Simulation summary

Q: What does r2SCAN with a full core hole give for an O atom (neighbours Zn at 1.92 Å (which has 4 O), Zn at 2.03 Å (4 O), In at 2.09 Å (6 O), In at 2.28 Å (6 O); 1.77 Å from the defect) at an O vacancy (charge +2; the missing O was bonded to 1 In, 1 Ga and 2 Zn; nearest metals Zn at 1.6 Å, In at 2.3 Å, Zn at 2.3 Å, Ga at 2.7 Å and In at 3.4 Å) in melt-quenched amorphous InGaZnO₄ (quench rate 270 K/ps) (spectrum broadened by 1 eV, photon energies calibrated using the experimental ZnO peak) (remark: such values missed their lab check; a learned potential made the glass)?
A: The O K-edge absorption threshold (taken at a cross-section of 0.25 Mb) is 531.86 eV, the center of mass of the O K-edge XAS spectrum between 528 and 548 eV is 538.53 eV, the O K-edge XAS peak position (1st of 3 peaks) is 533.7 eV, the photon energy of O K-edge absorption peak 2 of 3 is 537.0 eV and the E_peak (O K-edge absorption, peak 3 of 3) is 541.7 eV.